Calculated properties

[Stillinger-Weber (force field)] CdHgZnSe3 in Imm2, -2.25% uniaxial strain along [100]: volume = 25.8 Å³/atom
[GGA-PBEsol] ordered Ge0.2Si0.8C in R3m, 5 GPa: lattice parameter a = 2.927 Å, unit-cell parameter c = 43.19 Å, calculated density = 3.808 g/cm³, mean distance to the closest neighbouring atom = 1.821 Å, minimum distance from Ge to its nearest neighbors = 1.886 Å, maximum distance from Ge to its first-shell neighbors = 1.886 Å
[vdW-DF-C09] HfTiN2 in Pmmn: electronic density of states near the Fermi level (within about 0.2 eV) = 0.304 states/eV per atom
[HSE] Ni2SiO4 in Fd-3m, spins ferromagnetic: theoretical bandgap = 4.51 eV
[rVV10] IrTe2 in P-3m1 (remark: without LO-TO splitting): maximum zone-center phonon frequency (no LO-TO splitting) = 157 cm⁻¹
[r2SCAN+rVV10] W2Co2CuAl3 in Pmmm, +1.5% biaxial strain in the (100) plane, other dimensions held: electronic density of states near the Fermi level (within about 0.2 eV) = 0.796 states/eV per atom
[HSE06@PBE] K4ZnHgCl8 in Pm: theoretical smallest valence-to-conduction band gap at the same k-point = 4.459 eV
[r²SCAN] Co3Pd in Pmm2 (remark: doubtful: it includes the strain energy of another functional's geometry): enthalpy of formation = 0.08 eV atom⁻¹
[SevenNet-0 (machine-learned potential)] Pd3Ni3GeSi2 in P-6, -1% biaxial strain in the (0001) plane: total energy per atom referenced to zero strain = 1.273 meV per atom, average in-plane stress (σxx + σyy)/2 (tensile > 0) = -1.616 GPa
[GGA-PBEsol] γ-Y2Si2O7, (001) biaxial strain, ε = -0.75%: lattice parameter a = 4.672 Å, b-axis length = 10.74 Å, unit-cell parameter c = 5.615 Å, calculated density = 4.103 g/cm³, mean distance to the closest neighbouring atom = 1.742 Å, minimum distance from O to its nearest neighbors = 1.629 Å [observed: unstrained Y2Si2O7 (γ, P21/c): density = 4.04 g/cm³ (theoretical (X-ray) density)]
[SevenNet-0 (machine-learned potential)] ScGaAl2O6 in R3: modulus of rigidity (Hill average) = 91.54 GPa, aggregate Young's modulus Y (VRH) = 237.9 GPa, C11 = 351.0 GPa, C12 = 156.4 GPa, C13 = 113.9 GPa, C33 = 316.2 GPa
[r2SCAN+D3(BJ)] MoReS3Se in Pm: electronic density of states near the Fermi level (within about 0.2 eV) = 0.495 states/eV per atom